formula & case & functional & remark & ΔE_rxn (separated reactants → adsorbed products) [eV] \\
\hline
amorphous HfO2 with 6.7 OH per nm² & reaction Hf(NMe2)4 → HfC8H24N4(H)* (in which the surface's O-H bond parts, with what it took from the surface in brackets; Hf(NMe2)4 = tetrakis(dimethylamido)hafnium) at a full inhibitor layer of 1-octanethiol (bound by OctSH + OH* → C8H17S* + H2O; 4.2 per nm²), less one molecule per cell,, 1.19 nm² cell & HSE06-D3(BJ)//r2SCAN+rVV10 & not checked against measurements; one patch of a glass that a learned potential made & -1.47 \\